crystal & space group & case & functional & remark & conduction-band effective mass [m0] \\
\hline
La3Ti2N3O4 & I-4m2 & +2% axial strain in the [110] direction & LAK & - & 0.55 \\
cubic perovskite CsCdF3 & Pm-3m & - & PBE & - & 0.41 \\
PbZrBr6 & P312 & - & r²SCAN+D3(BJ) & doubtful & 6.87 \\
LaScO3 & R-3c & - & LDA & - & 1.06 \\
As2Se5 & Fdd2 & - & MS2 & - & 0.63 \\
ordered Cd0.5Zn0.5Te & P-4m2 & - & AM05 & - & 0.07 \\
ScGaN2 & P3m1 & at 5 GPa & TASK & - & 0.25 \\
inverse spinel MgGa2O4 & Imma & +1.5% axial strain in the [001] direction & PBE & doubtful: the differences between the cells may be largely numerical noise or rounding & 0.25 \\
Ta2O5 & Pmm2 & -1% biaxial strain parallel to (001) & PBE & - & 0.58 \\
CdZnGe2O6 & R3 & - & PBEsol & - & 0.21 \\
CaCO3 & Pnma & +0.8% biaxial strain parallel to (001) & PBE+D3 & - & 1.34 \\
W2SSeTe2 & P3m1 & +1.5% biaxial strain parallel to (0001) & r²SCAN+D3(BJ) & - & 0.55 \\
HfZr2TiO8 & P2 & at 6 gigapascals & PBEsol & - & 0.76 \\
Ba2ZrPbO6 & Fm-3m & - & PBEsol & - & 0.37 \\
Rb2SrBaBr6 & P21/c & - & r2SCAN & - & 0.38 \\
LaScTa2O8 & Cm & - & BLYP & doubtful & 1.53 \\
Si2CN4 & Aea2 & - & PBE & - & 1.05 \\
B8 MgTe & - & +2% biaxial (10-10) strain at constant perpendicular cell length & BLYP & - & 0.27 \\
Cs2AgCuO2 & C2/m & - & r2SCAN & - & 0.98 \\
macedonite (PbTiO3) & - & at 8 gigapascals & GLLB-SC & doubtful & 0.89 \\
SrPbTiSnO6 & R3m & -1.5% axial strain in the [0001] direction & PBE & - & 0.76 \\
CsRb5Au2Ge8 & Pmm2 & -2.4% biaxial strain parallel to (001) & PBEsol & - & 0.58 \\
InGa3Se4 & P3m1 & -0.5% biaxial strain in the (0001) plane & PBE+D3(BJ) & - & 0.10 \\
In3ScN4 & P3m1 & - & PBEsol & - & 0.11 \\